We ran PBEsol on CsTlO2 [R3m] and found that its elastic Debye temperature is 208.3 K. When Ta2MoNi [P4/mmm] is calculated with HSE06, the elastic Debye temperature is 302.0 K. When ZnGaAl [F-43m] is calculated with PBEsol, the elastic Debye temperature is 245.8 K. We ran PBEsol on HgBe3S3Se [R3m] and found that its elastic Debye temperature is 376.7 K.